an In vacancy near the interface of Al2O3 on In-terminated InP(001), 1.2 Å into the InP from interface 1, the upper cation-terminated (001) face of InP against Al2O3, at a site bonded to 2 O + 2 P by r2SCAN meta-GGA (remark: one site in one model; includes a wider rearrangement of the stack; not converged with the cell's size; the same calculation in HSE06 missed its lab check) → ε(+1/-1) − E_VBM, InP 0.82 eV